According to r2SCAN+rVV10, GaEt3 adsorbed on fluorinated rutile SnO2(110), with 4.7 terminal F and 4.7 bridging F per nm² (coverage 0.78 × 10¹⁴ cm⁻², molecular state) (remark: the gap nearly closes, so it's sensitive to the cell and method; at best metastable, as a reacted form is lower in r2SCAN+rVV10) has a min. d(Ga–F), adsorbate Ga to surface F of 2.00 Å, a maximum change in Ga–C bond length upon adsorption of 0.341 Å and a maximum adsorption-induced C–C bond length change of -0.048 Å.